Calculated properties

When Mg2BrCl3 in R-3m is calculated with r2SCAN+rVV10, the formation energy from the elements is -2.1 eV atom⁻¹.
When Ho(IO3)3 in P21/c is calculated with r²SCAN, the formation energy from the elements is -1.1 eV atom⁻¹. Measurements on Ho(IO3)3 (phase not stated) find a formation enthalpy of -1381 kJ/mol, or -1.101 eV/atom (298.15 K).
When LiCuMgF6 in P4_2nm is calculated with r²SCAN, the formation energy from the elements is -2.7 eV atom⁻¹.
We ran r²SCAN on Mo2CrSi in Ama2 and found that its formation energy from the elements is -0.2 eV atom⁻¹.